reaction chd* → cyclo[CH2CHCHCHCHCH]* + H* on Ir(111) precovered with 1.9 (EtCp) per nm², 1.61 nm² cell, chd: 1,3-cyclohexadiene by harmonic transition-state theory on rev-vdW-DF2 (remark: this method missed its lab check on clean surfaces' barriers; any barrier to entering the layer is left out; may be too fast, as any rise to the separated fragments isn't counted) => base-10 logarithm of the reaction probability per incident gas molecule at 300 °C, if not blocked by the layer 0.0